First-principles data

PBEsol gives a (1 0 0) slab of MgBa8 (space group I4/mmm, tetragonal) (14.2 Å thick layer) a work function φ of 2.42 eV.